First-principles data

A random alloy of Ta0.75Ti0.25Fe2 (space group #194) was studied in r2SCAN meta-GGA, where its mixing energy equals 6.3 meV per atom, its Ω (regular solution model) equals 0.101 eV per shared site, its total spin moment per atom equals 1.35 Bohr magnetons per atom, its crystal density equals 10.69 g/cm³ and its volume expansion relative to Vegard's rule equals -0.2 %.